DFT results

Formula; Symmetry; Functional; Result
potassium thallium plutonium chloride (KTlPuCl6); P-31c, no. 163; r2SCAN+rVV10; net spin moment 0.44 μ_B/atom
ScCrI6; P-31m; r2SCAN+U+rVV10; E_form -0.96 eV atom⁻¹
garnet-type Ca3In2Ge3O12; -; r2SCAN meta-GGA; calculated Eg 3.53 eV
palladium aluminum silicide (Pd8AlSi2); C2/m, no. 12; r2SCAN meta-GGA; "single-crystal elastic constant C11 201 GPa; single-crystal elastic constant C12 143 GPa; single-crystal elastic constant C13 137 GPa; single-crystal elastic constant C22 243 GPa; single-crystal elastic constant C23 175 GPa; single-crystal elastic constant C33 212 GPa"
CdGaSbTe; R3m; r2SCAN+rVV10; "∂Eg/∂p 102 meV/GPa; calculated band gap volume deformation potential -4.90 eV; calculated direct band gap deformation potential ∂Eg,dir/∂ln V -4.90 eV; B 47.8 GPa"
sodium barium tantalum sulfide (NaBa3TaS6); R-3c, no. 167; r2SCAN+rVV10 shifted to the HSE06 gap; "calculated onset–gap separation (E_onset − E_gap) 0.04 eV; direct absorption onset at α = 10 μm⁻¹ 2.46 eV; direct absorption coefficient at 589 nm 0.00 per μm; ideal PCE at 0.5 μm absorber thickness (direct transitions only) 17.6 %"
CaY7 intermetallic; Fm-3m, no. 225; r2SCAN meta-GGA; max. atomic-sphere spin moment ms 0.62 μB
copper gallium zirconium telluride (CuGaZrTe3); P2_1/m, no. 11; HSE06 hybrid DFT; "calculated minimum direct energy gap 0.30 eV; calculated band gap including spin-orbit coupling 0.16 eV; calculated lowest direct bandgap including spin-orbit interaction 0.26 eV"
SmMoO4Cl; C2/m; r2SCAN meta-GGA; electron effective mass 1.50 mₑ
Sr2Au6Zn3 intermetallic; R-3c, no. 167; r2SCAN meta-GGA; "bare intraband plasma frequency ħω_p 4.40 eV; minimum unscreened plasma energy over polarizations 4.29 eV; quasi-static Q_LSPR (−ε1/ε2) at 633 nm 0.39; solar-weighted absorptance of an optically thick sample 32 %; visible light transmission (VLT) through a 10 nm film 28 %; hyperbolic bandwidth 0.00 eV"
Mn3Ni4Ga intermetallic; I4/mmm, no. 139; r2SCAN meta-GGA; "bare intraband plasma frequency ħω_p 5.81 eV; minimum unscreened plasma energy over polarizations 5.55 eV; energy of the lowest-lying plasmon 14.66 eV; quasi-static Q_LSPR (−ε1/ε2) at 633 nm 0.02; solar-weighted absorptance of an optically thick sample 41 %; visible light transmission (VLT) through a 10 nm film 31 %"
cesium potassium rhenium oxide (Cs4KReO6); C2/m, no. 12; r2SCAN meta-GGA; volume per atom 21.0 Å^3/atom
C3H10BF4N; P2_1/m, no. 11; r2SCAN+rVV10; calculated Eg 8.53 eV
Ca2CoPoO6; P21/c; HSE06 hybrid DFT; calculated Eg 1.51 eV
lanthanum manganese aluminum oxide (LaMnAl11O19); P6_3mc, no. 186; r2SCAN+U; "single-crystal elastic constant C11 400 GPa; single-crystal elastic constant C12 167 GPa; single-crystal elastic constant C13 107 GPa; single-crystal elastic constant C33 320 GPa; single-crystal elastic constant C44 102 GPa"
V3Ni2Rh3 intermetallic; Immm, no. 71; r2SCAN meta-GGA; "number of electrons in occupied 3d states per V atom 3.8; V 3d-band center vs. EF (occupied states) -2.36 eV; number of electrons in occupied 3d states per Ni atom 8.8; Ni 3d-band center vs. EF (occupied states) -2.26 eV; number of electrons in occupied 4d states per Rh atom 8.3; Rh 4d-band center vs. EF (occupied states) -3.40 eV"